compound  symmetry  case  functional  remark  ΔE_f [eV]
tetragonal Ba₃Au₄Al₄ intermetallic  I4̄2m, tetragonal  Auᵢ⁰ center, 33-atom cell, from the pure elements  hybrid DFT (HSE06)  doubtful: it includes the strain energy of another functional's geometry  0.4
tetragonal YIrInGa₄ intermetallic  P4/mmm, tetragonal  In_Ga⁰ center, 28-atom cell, from the pure elements  r2SCAN+D3(BJ)+SOC  doubtful: it includes the strain energy of another functional's geometry  0.3
tetragonal Fe₃PtPdNi₃ intermetallic  P4mm, tetragonal  Ni_Pt⁰ center, 32-atom cell, from the pure elements  r2SCAN+rVV10  -  0.7
hexagonal SrCo₂Zn₃ intermetallic  P6/mmm, hexagonal  V_Co⁰ center, 36-atom cell, from the pure elements  PET-OMat-S (machine-learned potential)  -  0.0
Pt13Ag3  P-6m2  neutral Pt vacancy (next to 2 Ag and 10 Pt), 48-atom cell, Pt-rich  mBEEF  doubtful: it includes the strain energy of another functional's geometry  1.1
zincblende BePo  F4̄3m, cubic  Poᵢ⁰ center, 32-atom cell, Po-rich  DFT (LDA)  doubtful: it includes the strain energy of another functional's geometry  6.1
tetragonal GaIn₄P₄As  I4̄m2, tetragonal  As_In⁰ center (next to 4 P), 30-atom cell, from the pure elements  hybrid DFT (HSE06)  doubtful: it includes the strain energy of another functional's geometry  2.4
orthorhombic PtCu₃Zn₄ intermetallic  Pmma, orthorhombic  V_Zn⁰ center (site 1 of 2), 32-atom cell, from the pure elements  hybrid DFT (HSE06)  doubtful: it includes the strain energy of another functional's geometry  1.3
tetragonal Rh₅Ni₂ intermetallic  I4/mmm, tetragonal  Ni_Rh⁰ center (site 3 of 3), 35-atom cell, Rh-rich  PET-OMat-S (machine-learned potential)  -  0.0
orthorhombic ordered Rb₀.₈K₀.₂F  Immm, orthorhombic  Kᵢ⁰ center, 30-atom cell, from the pure elements  DFT-PBEsol  -  2.9
Al3GaN4  P3m1  neutral N vacancy (site 4 of 4), 32-atom cell, from the pure elements  DFT-PBEsol  -  5.8
rhombohedral ordered In₀.₇₅Al₀.₂₅P  R3̄m, rhombohedral  Hᵢ⁰ center, 32-atom cell, from the pure elements  DFT (r2SCAN)  -  0.1
tetragonal Ca₅Mg₄Y intermetallic  P4/mmm, tetragonal  Ca_Mg⁰ center (site 1 of 2), 40-atom cell, from the pure elements  DFT (r2SCAN)  -  0.4
monoclinic lanthanum yttrium scandium oxide La₂Y₂Sc₂O₉  Cm, monoclinic  Sc_Y⁰ center (7-fold site), 30-atom cell, from the pure elements  hybrid DFT (HSE06)  doubtful: it includes the strain energy of another functional's geometry  -0.2
trigonal hafnium zirconium niobium sulfide Hf₂Zr₂NbS₁₀  P3̄m1, trigonal  V_Zr⁰ center, 45-atom cell, from the pure elements  PET-MAD-S 1.6 (machine-learned potential)  doubtful: it includes the strain energy of another functional's geometry  7.4
cubic titanium tin oxide Ti₆Sn₂O  Fm3̄m, cubic  V_O⁰ center, 36-atom cell, from the pure elements  hybrid DFT (HSE06)  doubtful: it includes the strain energy of another functional's geometry  4.3